Q: What does PET-OMat-S (machine-learned potential) give for YLuSi2O7 [C2, no. 5] (P = 6 GPa)?
A: The average volume per atom is 12 Å^3/atom.

Q: What does HSE06@PBE give for InAl7N8 [Pm]?
A: The calculated smallest direct gap is 4.084 eV.

Q: What does DFT-LDA give for zinc silicon nitride [P21/c, no. 14] ((001) biaxial strain, ε = -1.5%)?
A: The conduction-band effective mass is 0.40 m₀.

Task: estimate the DFT-LDA result for LN [Amm2, no. 38].
Answer: E_f -2.9 eV per atom
In the lab, LiNbO3 (hexagonal, R3c) shows a formation enthalpy of -1365.2 kJ/mol (298 K).